At the r²SCAN+DMFT at 600 K with a fixed double counting, paramagnetic level, Mn₂FeCoNi₂ in P4mm (double counting: fixed, kelvin: 600) shows a paramagnetic DMFT band gap of 0.0 eV, a largest long-lived local moment along one axis in paramagnetic DMFT of 3.53 μB and a largest DMFT instantaneous local moment m_inst along the spin quantisation axis of 3.70 μB.